Crystal & Symmetry & experiment & Functional & Remark & Result \\
\hline
Cd$_{2}$ZnTe$_{3}$ & Cc & - & r2SCAN+rVV10 & - & upper limit of the phonon spectrum 190 cm⁻¹; maximum ω$_{LO}$(Γ) 190 cm⁻¹; average phonon wavenumber 110 cm⁻¹; Debye temperature θ$_{D}$ from the average phonon frequency 211 K; width of the widest forbidden frequency range between phonon bands 8 cm⁻¹; zero-point vibrational energy (ZPVE) 20.4 meV atom⁻¹ \\
Sr4Y2Cu4Fe2O15 & Fmmm & - & r2SCAN+U & has imaginary modes; may be too low, without LO-TO splitting & upper limit of the phonon spectrum 762 cm⁻¹ \\
MgNi$_{2}$O$_{4}$ & Cmcm & - & r2SCAN+U & has imaginary modes; may be too low, without LO-TO splitting & upper limit of the phonon spectrum 646 cm⁻¹ \\
Mg$_{3}$ZnV$_{8}$O$_{16}$ & C2 & - & r2SCAN+U & - & upper limit of the phonon spectrum 694 cm⁻¹; maximum ω$_{LO}$(Γ) 692 cm⁻¹; average phonon wavenumber 393 cm⁻¹; Debye temperature θ$_{D}$ from the average phonon frequency 754 K; width of the widest forbidden frequency range between phonon bands 29 cm⁻¹; zero-point vibrational energy (ZPVE) 73.1 meV atom⁻¹ \\
BaMgH$_{4}$ & Cmcm & - & r2SCAN meta-GGA & has imaginary modes & upper limit of the phonon spectrum 1488 cm⁻¹; maximum ω$_{LO}$(Γ) 1488 cm⁻¹ \\
SrZnOSe & P6$_{3}$mc & - & r2SCAN meta-GGA & - & upper limit of the phonon spectrum 604 cm⁻¹; average phonon wavenumber 202 cm⁻¹; Debye temperature θ$_{D}$ from the average phonon frequency 387 K; width of the widest forbidden frequency range between phonon bands 120 cm⁻¹; zero-point vibrational energy (ZPVE) 37.5 meV atom⁻¹; constant-volume specific heat capacity at 298 K 0.363 J g⁻¹ K⁻¹ \\
Ba$_{3}$Ge$_{6}$O$_{9}$N$_{4}$ & P3 & - & r2SCAN meta-GGA & - & upper limit of the phonon spectrum 892 cm⁻¹; maximum ω$_{LO}$(Γ) 892 cm⁻¹; average phonon wavenumber 377 cm⁻¹; Debye temperature θ$_{D}$ from the average phonon frequency 723 K; width of the widest forbidden frequency range between phonon bands 169 cm⁻¹; zero-point vibrational energy (ZPVE) 70.1 meV atom⁻¹ \\
As$_{2}$O$_{3}$ & P2$_{1}$ & As2O3 (phase not stated): Debye temperature = 140 K (measured at about half the Debye temperature) & r2SCAN+rVV10 & - & upper limit of the phonon spectrum 839 cm⁻¹; maximum ω$_{LO}$(Γ) 839 cm⁻¹; average phonon wavenumber 356 cm⁻¹; Debye temperature θ$_{D}$ from the average phonon frequency 683 K; width of the widest forbidden frequency range between phonon bands 94 cm⁻¹; zero-point vibrational energy (ZPVE) 66.2 meV atom⁻¹ \\
Cu$_{2}$SnTe$_{3}$ & Imm2 & - & r2SCAN+rVV10 & may be too low, without LO-TO splitting & upper limit of the phonon spectrum 192 cm⁻¹ \\
AuAl5S8 & F-43m & - & r2SCAN meta-GGA & - & upper limit of the phonon spectrum 485 cm⁻¹; average phonon wavenumber 263 cm⁻¹; Debye temperature θ$_{D}$ from the average phonon frequency 504 K; width of the widest forbidden frequency range between phonon bands 23 cm⁻¹; zero-point vibrational energy (ZPVE) 48.9 meV atom⁻¹; constant-volume specific heat capacity at 298 K 0.511 J g⁻¹ K⁻¹ \\
BaErAgSe$_{3}$ & Cmcm & - & r2SCAN+rVV10 & - & upper limit of the phonon spectrum 199 cm⁻¹; maximum ω$_{LO}$(Γ) 199 cm⁻¹; average phonon wavenumber 114 cm⁻¹; Debye temperature θ$_{D}$ from the average phonon frequency 218 K; width of the widest forbidden frequency range between phonon bands 0 cm⁻¹; zero-point vibrational energy (ZPVE) 21.1 meV atom⁻¹ \\
AgCd$_{2}$GaSe$_{2}$S$_{2}$ & Cm & - & r2SCAN+rVV10 & - & upper limit of the phonon spectrum 371 cm⁻¹; maximum ω$_{LO}$(Γ) 369 cm⁻¹; average phonon wavenumber 153 cm⁻¹; Debye temperature θ$_{D}$ from the average phonon frequency 293 K; width of the widest forbidden frequency range between phonon bands 45 cm⁻¹; zero-point vibrational energy (ZPVE) 28.4 meV atom⁻¹ \\